We ran r2SCAN+rVV10 on 1T-HfTe2 in P-3m1 and found that its calculated VBM–CBM gap is 0.0 eV. When a random alloy of Gd1.75Bi0.25Sn2O7 in Fd-3m is calculated with HSE06, the calculated VBM–CBM gap is 4.5 eV. We ran HSE06 on a random mixed crystal of W(S₁₋ₓTeₓ)₂ (x = 0.1365) in R3m and found that its calculated VBM–CBM gap is 1.6 eV. When TiSn3O8 in Immm is calculated with r2SCAN, the calculated VBM–CBM gap is 2.5 eV. When a random mixed crystal of SnₓGe₁₋ₓO₂ (x = 0.119) in P4₂/mnm is calculated with HSE06, the calculated VBM–CBM gap is 3.5 eV. We ran r2SCAN+rVV10 on Cu₂U₃O₈(CO₃)₂(OH)₂·4H₂O in P-1 and found that its calculated VBM–CBM gap is 1.7 eV. When a random mixed crystal of (VₓGa₁₋ₓ)₂O₃ (x = 0.375) in C2/c is calculated with HSE06, the calculated VBM–CBM gap is 2.8 eV. When a random mixed crystal of (BaₓSr₁₋ₓ)₂CuO₃ (x = 0.65) in Immm is calculated with HSE06, the calculated VBM–CBM gap is 2.7 eV. When a random alloy of CuIn0.5Sc0.5O2 in R-3m is calculated with HSE06, the calculated VBM–CBM gap is 2.6 eV.